Computed values

hexagonal close-packed Al (pressurized to 5 GPa) was studied in EAM (force field), where its enthalpy relative to the bcc structure equals -16.31 meV/atom.
Sr2MnNbO6 (space group I4/m) was studied in SOGGA (remark: doubtful: it relaxed to a cell whose proportions differ from the given one's by over 8%), where its volume equals 11.6 Å³ per atom.